Computed values

Q: What does ωB97M-V/SMD//B3LYP-D4 give for the third transition state in the aqueous cleavage of the Si-N bond of Si(NH2)2F-NHSiH3 (a cluster model of silicon nitride) by water (6 further explicit waters, in pure water, associative path; at this point: 2 H transfers)?
A: The WBI(Si–N_leaving) is 0.79, the net atomic charge of the silicon centre from intrinsic atomic orbitals is 1.81 e and the IAO-derived partial atomic charge on the N being displaced is -1.18 e.

Q: What does transition-state theory with Eckart tunneling on r2SCAN-D4//ωB97X-D3(BJ) give for the gas-phase addition WOCl4 + BH3 → WH(BH2O)Cl4 (remark: not checked against measurements; may be far slower at low pressure)?
A: The log10 k_HPL at 100 °C (k in cm³/molecule/s) is -12.0, the log10 k_HPL at 200 °C (k in cm³/molecule/s) is -12.2, the log10 k_HPL at 300 °C (k in cm³/molecule/s) is -12.2 and the log10 k_HPL at 400 °C (k in cm³/molecule/s) is -12.3.

Q: What does r2SCAN with HSE06 band edges give for a Cr atom occupying an Al lattice site (Cr_Al) in monoclinic ordered Sc₀.₁₂₅Al₀.₈₇₅N in Cm, No. 8 (ordered alloy, Wyckoff position 2a, coordinated by 4 N at an average distance of 1.91 Å) (remark: less sure for a partly filled d or f shell; an unsure finite-size correction; the carriers may be the host's own; a charge may not be stable; the host's gap may be too narrow; this method missed its lab check)?
A: The E(2+/3+) - E_VBM is 0.30 eV and the E_CBM - E(2+/3+) is 5.04 eV.

Task: estimate the HSE06 on r2SCAN geometries result for an O atom (bonded to 1 In, 1 Ga and 1 Zn; 2.74 Å from the defect) (the lower in coupling of 2 such) at an O vacancy (charge +2; the missing O was bonded to 1 In and 2 Ga; nearest metals In at 2.0 Å, Ga at 2.6 Å, Ga at 2.7 Å, Zn at 3.1 Å and Zn at 3.3 Å) in amorphous In-Ga-Zn oxide (In:Ga:Zn = 2:1:1) (remark: such values missed their lab check; a learned potential made the glass).
Answer: nuclear quadrupole coupling constant C_Q of ¹⁷O 4.86 MHz

Task: estimate the DFT (r2SCAN) result for an O atom (bonded to 1 In, 1 Ga and 1 Zn; 3.12 Å from the defect) at interstitial H (charge +1; as a hydroxyl; nearest metals Zn at 2.3 Å, Ga at 2.4 Å, Ga at 2.7 Å, Zn at 2.9 Å and Zn at 3.1 Å) in a-In–Ga–Zn–O with cation ratio In:Ga:Zn = 1:1:2 (remark: not checked against measurements; a learned potential made the glass; includes a lasting rearrangement of the glass; without the cell's charged background, about 0.2 eV higher per unit of positive charge; with the core hole its sign may differ).
Answer: O 1s binding energy shift without final-state effects, relative to the O average in the defect-free film -0.11 eV and change in the atom's initial-state O 1s binding energy on introducing the defect 0.46 eV

Task: estimate the transition-state theory on optB88-vdW//r2SCAN+rVV10 result for TiCl4 adsorbed on bare (110) face of molybdenum (surface cell area 1.12 nm²) (remark: not checked against measurements; the adsorbed molecule has a nearly broken bond).
Answer: Arrhenius E_des for intact molecular desorption at 250 °C 3.46 eV, log10 k_des (k_des in s⁻¹) for desorption of the intact molecule at 150 °C -24.7, log10 k_des (k_des in s⁻¹) for desorption of the intact molecule at 250 °C -16.8, log10 k_des (k_des in s⁻¹) for desorption of the intact molecule at 350 °C -11.4 and log10 k_des (k_des in s⁻¹) for desorption of the intact molecule at 450 °C -7.6

Task: estimate the transition-state theory on r2SCAN+rVV10 result for the reaction AlMe3 → AlMe2* + Me* (AlMe3 = trimethylaluminium) at a full inhibitor layer of acetic acid (bound by AcOH + OH* → C2H3O2* + H2O; 5.4 per nm²), less one molecule per cell, on amorphous Al₂O₃ with 7.2×10¹⁴ OH/cm² (1.11 nm² supercell, gas pressure 10 Pa) (remark: not checked against measurements; from a constrained structure, not a true saddle; one patch of a glass that a learned potential made; the reference layer relaxed to a lower form; the slab has a lower form; with estimated vibrations).
Answer: log10(ν / s⁻¹) of the reaction out of the adsorbed state at 250 °C 12.6 and log10 of the surface reaction rate constant relative to the adsorbed state, k in s⁻¹, T = 250 °C -12.0

Task: estimate the RPBE result for one Mo adatom at the A step of Cu(111), the step with a square microfacet (remark: the same calculation in r2SCAN+rVV10 missed its lab check on barriers; the adatom is metastable, as it's lower once it enters or rearranges the surface).
Answer: upper-terrace diffusion barrier (hopping) 0.038 eV, energy barrier for hops parallel to the step, at its lower edge 0.263 eV, step-edge crossing barrier for a downward hop, referenced to the adatom at the upper edge 0.586 eV, EES (hopping), descent saddle relative to terrace saddle 0.560 eV, step-down diffusion barrier via atomic exchange, relative to the upper-edge site 0.228 eV and Ehrlich-Schwoebel (ES) barrier, exchange mechanism, as descent saddle minus terrace saddle 0.202 eV

Q: What does r2SCAN+rVV10 give for orthorhombic antipolar HfO₂ (space group No. 61, Pbca) containing barium on 3.12% of its cation sites and charge-balancing oxygen vacancies on 1.56% of its O sites (film constrained in plane to the (001) net of the polar phase, biaxially strained by 0%, own lowest-energy orientation, alloy modeled by one Hf₃₁BaO₆₃ SQS) (remark: not checked against measurements)?
A: The energy relative to the polar orthorhombic Pca2_1 film is -19.0 meV per formula unit.

Q: What does rev-vdW-DF2//r2SCAN+rVV10 give for the reaction O-AlMe2* → O-Al(CH2)* + CH4 (hydrogen transfer between ligands; following O-H* + AlMe3 → O-AlMe2* + CH4; the grafted Al is bonded to one O and one OH of the surface) on α-cristobalite SiO₂(101) with 4.9 single Si-OH groups per nm² (1.63 nm² supercell) (remark: not checked against measurements; a lower path may exist)?
A: The activation energy Ea is 2.98 eV.

Q: What does binary-encounter-Bethe (BEB) theory on Hartree-Fock orbitals with an ωB97M-V threshold give for gaseous RuCpCl (name: chloro(cyclopentadienyl)ruthenium) (remark: not checked against measurements; Hartree-Fock's electronic state may differ from DFT's)?
A: The σ_ion (total, electron impact, 50 eV) is 17.7 Å², the σ_ion (total, electron impact, 70 eV) is 18.7 Å², the σ_ion (total, electron impact, 100 eV) is 18.3 Å², the σ_ion (total, electron impact, 200 eV) is 14.7 Å², the σ_ion (total, electron impact, 500 eV) is 8.69 Å² and the σ_ion (total, electron impact, 1000 eV) is 5.28 Å².

Task: estimate the rev-vdW-DF2 on r2SCAN+rVV10 geometries result for one Mg atom on substrate-free graphene with a V6 hole (one C6 ring removed) and one F attached to each of its 6 rim atoms (remark: the same calculation in r2SCAN+rVV10 missed its lab check).
Answer: saddle-point energy for permeation relative to the free atom 0.30 eV and energy of the penetration transition state referenced to the adatom on the pristine sheet 0.46 eV